Simulation summary

According to r2SCAN, against HSE06's band edges, O vacancy in spinel MgIn2O4 (space group Fd-3m) has a O vacancy's donor level below the conduction-band bottom of 0.96 eV and a defect's deepest level, from the nearer band edge of 1.30 eV.